Computed values

According to G0W0+BSE, In2HfSiO7 (Cm) (+0.8% uniaxial strain parallel to [001]) has an index of refraction at 589 nm (excitons included) of 1.920.

At the PET-OMat-S (machine-learned potential) level, CsBiSSe (R3m) (ε_biax = -0.8% in the (0001) plane) shows a strain energy per atom of 0.745 meV atom⁻¹ and a mean in-plane normal stress in the tension-positive convention of -0.463 GPa.

At the PBEsol+DMFT level, Hf6TiMnPd4 (I4mm) (+4.5% shear deformation between [110] and [001]) (remark: not the ground state) shows a maximum long-time d-shell magnetic moment in the paramagnetic phase of 2.879 μ_B and a largest equal-time local magnetic moment of any d shell of 3.232 μ_B.

At the HSE06 level, RbBiSTe (R3m) shows a heat of formation of -0.72 eV/atom.

According to SOGGA, Ta3WB4 (P-1) (remark: doubtful: it includes the strain energy of another functional's geometry) has a ΔE vs. Cm order of 1.949 meV atom⁻¹.

According to LDA, MnAu5Sb (P4/mmm) has a heat of formation of 0.09 eV/atom.

At the PBEsol level, MnPd2Al (I4/mmm) shows a M_orb for the most magnetic atomic species of 0.026 μ_B.

At the r2SCAN level, Rh7Si (Fm-3m) shows an atomic volume of 13.5 Å^3/atom.

According to BLYP, Zn2RhAl3 (R-3m) (under an applied pressure of 10 GPa) has a DOS near EF (about ±0.2 eV) of 0.308 states/eV per atom.

According to LDA, Ba2SrCdTe4 (Cmmm) (remark: doubtful: it includes the strain energy of another functional's geometry) has a ΔE vs. P2/m order of 60.51 meV atom⁻¹.

At the PBEsol level, CdSc2Zr (P4/mmm) (ε_biax = +1.5% in the (001) plane) shows a DOS near EF (about ±0.2 eV) of 1.023 states/eV per atom, a mean Fermi speed of 2.372 10⁵ m/s and a mean in-plane normal stress in the tension-positive convention of 1.127 GPa.

At the PET-OMat-S (machine-learned potential) level, LaAlWO6 (P312) shows an atomic volume of 13.2 Å^3/atom.